DFT results

Within PBEsol, PtCuNb$_{16}$ (Cmmm, no. 65) is found to have an electronic density of states near the Fermi level (within about 0.4 eV) of 0.957 states/eV per atom, an arithmetic mean of the Voigt and Reuss shear moduli of 57.59 GPa, a modulus of elasticity (Hill average) of 157.0 GPa, a maximum zone-centre vibrational frequency of the computational cell of 238.4 cm⁻¹, a ΔE$_{mix}$ vs. Fmmm Nb$_{8}$Pt and Fmmm Nb$_{8}$Cu of 0.832 meV/atom and a Poisson's ratio ν$_{H}$ in the Hill approximation of 0.363.
The neutral C interstitial ($\mathrm{C_{i}}$) in Al$_{3}$Ni$_{3}$PtCo (Pm, no. 6) (cell size N$_{atoms}$ = 24) was studied in optB88-vdW, where its electronic density of states near the Fermi level (within about 0.4 eV) equals 0.528 states/eV per atom.
Sr on the Ba site ($\mathrm{Sr_{Ba}}$) (next to 3 O) in IrBa$_{6}$O$_{2}$ (C2/m, no. 12) (substitution level 1/18) was studied in HSE06, where its electronic density of states near the Fermi level (within about 0.4 eV) equals 0.545 states/eV per atom.
Within HSE06, Fe$_{2}$CsSb$_{2}$ (I4/mmm, no. 139) (remark: doubtful: the cells may differ in a second way, such as a distortion that only some of them made, so their differences needn't come from the stated change) is found to have an electronic density of states near the Fermi level (within about 0.4 eV) of 0.349 states/eV per atom, an electron spin polarization in an energy window around E$_{F}$ of -20.29 % and a largest atomic spin magnetic moment of 2.902 μ_B.
SnInAg$_{5}$ (C2/c, no. 15) was studied in HSE06, where its electronic density of states near the Fermi level (within about 0.4 eV) equals 0.225 states/eV per atom.
Au substituting for Ni in NiAgCu2Al6 (P3m1) (1 in 4) was studied in r2SCAN+rVV10, where its electronic density of states near the Fermi level (within about 0.4 eV) equals 0.255 states/eV per atom.
InAu$_{3}$CuSb (R3m, no. 160) was studied in PBEsol, where its electronic density of states near the Fermi level (within about 0.4 eV) equals 0.297 states/eV per atom.
Ag$_{4}$Au$_{3}$Pt (P$\bar{1}$, no. 2) was studied in r2SCAN, where its electronic density of states near the Fermi level (within about 0.4 eV) equals 0.311 states/eV per atom.
Within HISS, a neutral P-on-As antisite in Y6As2PTe3 (P-1) (36-atom cell) is found to have an electronic density of states near the Fermi level (within about 0.4 eV) of 0.295 states/eV per atom.
Within r2SCAN, Ni on the Fe site ($\mathrm{Ni_{Fe}}$) in Co$_{7}$Fe (Fm$\bar{3}$m, no. 225) (substitution level 1/4) is found to have an electronic density of states near the Fermi level (within about 0.4 eV) of 0.734 states/eV per atom, an electron spin polarization in an energy window around E$_{F}$ of -66.82 %, a total magnetic moment per cell of 60.3 μ_B and a largest atomic spin magnetic moment of 2.932 μ_B.
Within optB86b-vdW, a neutral N interstitial in Sc5BiTe4 (Immm) (30-atom cell) is found to have an electronic density of states near the Fermi level (within about 0.4 eV) of 0.644 states/eV per atom.
Within PBEsol, Cr17SiAl9 (I4mm) is found to have an electronic density of states near the Fermi level (within about 0.4 eV) of 0.772 states/eV per atom.